BaMgAu2Ga (space group I-4m2), In substituting for Au, 1 in 10
functional: HSE
remark: doubtful: it includes the strain energy of another functional's geometry
energy of substitution: 0.59 eV

Cr2ZnC (space group R-3m), (11-20) surface, 4.2 Å film
functional: r²SCAN
density of states within about 0.2 eV of the Fermi energy: 0.409 states/eV per atom
degree of spin polarisation around EF: 14.41 %
highest spin moment of any atom: 3.381 μB

orthorhombic Cd2Ba (space group Imma, No. 74), substitutional Rb impurity at the Ba site (Rb_Ba), 1 in 8
functional: vdW-DF-cx
density of states within about 0.4 eV of the Fermi energy: 0.728 states/eV per atom

Mo2Ru3Ni (space group P-6m2)
functional: MACE-MPA-0 (machine-learned potential)
remark: without LO-TO splitting
highest-frequency Γ mode without LO–TO splitting: 181 1/cm

tetragonal SnNi2Pu2 (space group P4/mbm, No. 127)
functional: HISS
remark: not the ground state
density of states within about 0.2 eV of the Fermi energy: 0.480 states/eV per atom
degree of spin polarisation around EF: 36.95 %
highest spin moment of any atom: 4.744 μB

trigonal FeBaTeO6 (11-20) surface (space group P312, No. 149), 10.2 Å film
functional: r²SCAN
average nearest-neighbor distance ⟨dNN⟩: 1.930 angstrom
separation of the film's two opposite outermost atomic planes: 10.16 angstrom
shortest interatomic contact: 1.658 angstrom

tetragonal ZrTiCrN3 (space group I4mm, No. 107)
functional: GGA-PBEsol
E_form: -1.40 eV/atom

TiRh4ZnInGa (space group I-4m2)
functional: r²SCAN
E_form: -0.71 eV/atom

PtCuAl (space group P-3m1), (11-20) surface, 8.5 Å film
functional: r²SCAN+SOC
remark: doubtful: it includes the strain energy of another functional's geometry
surface energy σ: 1.50 J m⁻²

MgHfPtPd (space group F-43m), neutral Pt-on-Mg antisite, 32-atom cell, from the pure elements
functional: r²SCAN
ΔEf: 0.17 eV

orthorhombic Ga2Mg4Sr (100) surface (space group Cmmm, No. 65), 6.8 Å film
functional: r²SCAN+SOC
density of states within about 0.2 eV of the Fermi energy: 0.739 states/eV per atom

MnRu2As (space group Fm-3m), Co substituting for Ru, 1 in 16
functional: GGA-PBEsol
energy of substitution: 0.13 eV

tetragonal AuAgCs10O4Te2 (space group I4/mmm, No. 139)
functional: HSE
theoretical bandgap: 2.19 eV

Co3Cu3Te8 (space group R-3m), neutral Cu-on-Te antisite (next to 2 Co and 2 Cu), 28-atom cell
functional: GGA-PBEsol
density of states within about 0.4 eV of the Fermi energy: 0.505 states/eV per atom

triclinic Nb2Ta8C5 (space group P-1, No. 2), neutral Ta vacancy (V_Ta) (site 2 of 4), 30-atom cell
functional: BEEF-vdW
density of states within about 0.4 eV of the Fermi energy: 0.444 states/eV per atom

Ti2WCo (space group P4/mmm), neutral Ti vacancy, 32-atom cell
functional: r²SCAN
density of states within about 0.4 eV of the Fermi energy: 0.778 states/eV per atom
degree of spin polarisation around EF: 10.90 %
highest spin moment of any atom: 1.229 μB

rhombohedral Sr4S3 (space group R-3m, No. 166)
functional: HSE
density of states within about 0.2 eV of the Fermi energy: 0.160 states/eV per atom

hexagonal Zn2Ca2SiGe (11-20) surface (space group P-6m2, No. 187), 8.4 Å film
functional: r²SCAN
electron affinity: 3.27 eV

monoclinic Ga4In2PAs5 (space group Cm, No. 8), substitutional Sn impurity at the In site (Sn_In) (next to 2 As and 2 P), 1 in 6
functional: r²SCAN
remark: doubtful
energy of substitution: 1.41 eV

monoclinic arsenic (space group C2/m, No. 12)
functional: HSE
theoretical bandgap: 0.00 eV
experiment: As (amorphous): band gap 1.18 eV (300 K)

orthorhombic CuPt3Ca3 (space group Cmcm, No. 63), neutral C in an interstitial position (C_i), 42-atom cell
functional: GGA-PBEsol
density of states within about 0.4 eV of the Fermi energy: 0.407 states/eV per atom

rhombohedral Ga2Ir2Ta2Zr (space group R-3m, No. 166), neutral Ir vacancy (V_Ir), 28-atom cell
functional: HSEsol
density of states within about 0.4 eV of the Fermi energy: 0.393 states/eV per atom

hexagonal Ga5BN6 (space group P-62m, No. 189)
functional: rev-vdW-DF2
hole eff. mass (directional harmonic avg.): 1.939 mₑ

ZrPdIn5 (space group P4/mmm), Cu substituting for Pd, 1 in 4
functional: GGA-PBEsol
density of states within about 0.4 eV of the Fermi energy: 0.493 states/eV per atom